{"formula": "rhombohedral MgIn₂SnO₆", "sg": "R3", "xc": "r2SCAN", "ρ [g cm⁻³]": 6.52, "energy relative to competing phases [meV atom⁻¹]": 19, "crystal binding energy relative to isolated atoms [eV atom⁻¹]": 4.73}
{"formula": "tetragonal TlCu₄Te₃", "sg": "P4/mmm", "case": "spin-paired calculation", "xc": "r2SCAN", "ρ [g cm⁻³]": 6.16, "crystal binding energy relative to isolated atoms [eV atom⁻¹]": 3.13, "density of states at the Fermi energy [per eV per atom]": 0.264}
{"formula": "cubic Sc₃₂CuSb₃₁", "sg": "Im3̄m", "xc": "r2SCAN", "ρ [g cm⁻³]": 5.82, "energy relative to competing phases [meV atom⁻¹]": 433, "crystal binding energy relative to isolated atoms [eV atom⁻¹]": 3.97, "density of states at the Fermi energy [per eV per atom]": 1.00}
{"formula": "PbV4O9", "sg": "P4/n", "xc": "r2SCAN+U", "ρ [g cm⁻³]": 5.00, "energy relative to competing phases [meV atom⁻¹]": 26}